First-principles data

formula & symmetry & functional & volume per atom [Å³ per atom] \\
\hline
orthorhombic TiTaCr & Imma & PBEsol & 14.9 \\